| Compound | Space group | System | Theory | Remark | Result |
|---|---|---|---|---|---|
| 2H-tungsten(IV) selenide | P63/mmc | N–Ta defect pair (N_Se–Ta_W), 2H polytype, at the measured lattice, charge 0, Cs symmetry, local vibrational mode: the 2nd highest of 4 | hybrid DFT (HSE06) | - | wave number within the harmonic approximation 605 1/cm |
| a-InGaZnO (In:Ga:Zn = 2:3:1) | - | O atom (neighbours Ga at 1.81 Å (which has 4 O), Ga at 1.86 Å (4 O), In at 2.12 Å (6 O); 2.06 Å from the defect) at an O vacancy (charge +2; the missing O was bonded to 1 In and 2 Ga; nearest metals Ga at 2.3 Å, Ga at 2.4 Å, In at 2.6 Å, Zn at 2.8 Å and Ga at 3.1 Å) | LAK with a full core hole on r2SCAN geometries | such values missed their lab check; a learned potential made the glass; includes a lasting rearrangement of the glass | O K-edge NEXAFS onset shift referenced to the same atom without the defect 0.31 eV; O K-edge XAS centroid shift vs. the same atom in the defect-free structure -0.20 eV |
| monoclinic HfO2 | P21/c | Lu on Hf's site next to interstitial Li, in its lowest form at each charge | hybrid DFT (HSE06) | the supercell may bias an open shell's anisotropy; it may have changed its form; not checked against measurements | thermodynamic transition level ε(+1/0) relative to the valence band maximum at a hydrostatic volumetric strain of +1.5% 0.343 eV; CTL (+1/0) referenced to the valence band edge at -1% strain, uniaxial loading along [100] 0.305 eV |
| zinc-blende boron nitride | - | C–S defect pair (C_N–S_N), in its lowest form at each charge | DD-r2SCAN | not checked against measurements | charge-state +1 relaxation volume, Fermi level pinned to the valence band edge 11.0 Å3; relaxation volume at charge +1, Fermi level at the bottom of the conduction band 11.6 Å3; lowest (most negative or least positive) strain derivative of the formation energy among defect orientations, (001) biaxial tension, charge state +1, Fermi level at the valence band maximum -472 meV/%; largest (most positive) strain derivative of the formation energy among defect orientations, (001) biaxial tension, charge state +1, Fermi level at the valence band maximum -384 meV/%; strain derivative of the defect formation energy for uniaxial stress along [110] (tensile strain positive), charge state +1, EF at the VBM, minimum over defect orientations -239 meV/%; max. dE_f/dε over orientations (uniaxial stress ∥ [110], tensile ε > 0, q = +1, EF = E_VBM) -148 meV/% |
| a-Al2O3 with F (reconstructed) | - | one impact of a neutral 25 eV Ar atom, incident along the normal, aimed at a point 0.1 Å from the highest Al atom, on a line that passes 0.84 Å from F 1.3 Å above the top and 0.10 Å from Al at the top, slab at 0 K, depths below the host's highest atom, negative above it | r2SCAN molecular dynamics | one trajectory, not a mean; a learned potential made the glass | kinetic energy (KE) of the bombarding particle after 1.2 fs 25.02 eV; kinetic energy (KE) of the bombarding particle after 7.1 fs 24.87 eV; kinetic energy (KE) of the bombarding particle after 13 fs 23.35 eV; kinetic energy (KE) of the bombarding particle after 20.4 fs 14.85 eV; kinetic energy (KE) of the bombarding particle after 29.5 fs 9.28 eV; kinetic energy (KE) of the bombarding particle after 41.2 fs 3.07 eV |
| Y at an Ta site in a-Ir45Ta55 | - | mean over sites | DFT (r2SCAN) | a learned potential made the glass | net Bader charge of Y 1.38 e; Y Bader volume 13.0 Å3; Y magmom 0 Bohr magnetons; nearest-neighbor distance of Y 2.70 Å |
| reaction Ta(NH2)Cp(CO)3* → Ta(NH2)Cp(CO)2* + CO* on N-terminated ε-TaN(10-11) | - | - | r2SCAN+rVV10//rev-vdW-DF2 | this method puts whole depositions too far uphill | reaction energy with each species adsorbed separately -1.40 eV |
| amorphous indium zinc oxide with an atomic In:Zn ratio of 2:1 | - | In atom (neighbours O at 2.05, 2.08 and 2.13 Å; nearest metal Zn at 3.13 Å; 3.08 Å from the defect) with the most spin in its sphere at an O vacancy holding one H (charge 0; as H on metal; the missing O was bonded to 2 In and 2 Zn; nearest metals Zn at 1.8 Å, Zn at 2.1 Å, In at 2.5 Å, In at 2.8 Å and In at 3.1 Å) | DFT (r2SCAN) | a learned potential made the glass; it may ionize in a larger cell; this form is never the stable one in HSE06 | s-orbital spin population in the atom's PAW sphere 0.123 electrons; p-electron spin moment of the atom within its PAW sphere 0.070 electrons; d component of the site-projected spin magnetisation (PAW sphere) 0.007 electrons |